{"formula": "La2NiAg2", "sg": "C2/m", "xc": "DFT-r2SCAN", "shear modulus [GPa]": 16.8, "Young's modulus [GPa]": 45.9, "Poisson ratio": 0.37, "density [g/cm³]": 7.41, "hydrostatic bulk modulus [GPa]": 58.8, "universal anisotropy index": 0.49}
{"formula": "Pd3AuGa4", "sg": "R3, No. 146", "xc": "DFT-r2SCAN", "mean Bader charge (Pd) [e]": -0.51, "mean Bader charge (Au) [e]": -0.71, "mean Bader charge (Ga) [e]": 0.56}
{"formula": "orthoferrite EuFeO3", "xc": "r2SCAN+U", "hole mass (along a) [m_e]": 1.8, "hole mass (along b) [m_e]": 1.9, "hole mass (along c) [m_e]": 2.4}
{"formula": "MgVF4", "sg": "Cmmm, No. 65", "xc": "r2SCAN+U", "bulk over shear modulus": 2.58, "longitudinal sound speed [km/s]": 6.69, "transverse sound speed [km/s]": 3.38, "mean sound speed [km/s]": 3.79, "Debye temperature [K]": 498, "minimum lattice thermal conductivity [W/(m K)]": 1.5}